DFT results

Task: estimate the AM05 result for Sn at the Si position (5-fold site) in tetragonal SrPdSi3 in No. 107 (1 in 27) (remark: doubtful: it includes the strain energy of another functional's geometry).
Answer: substitution energy 0.40 eV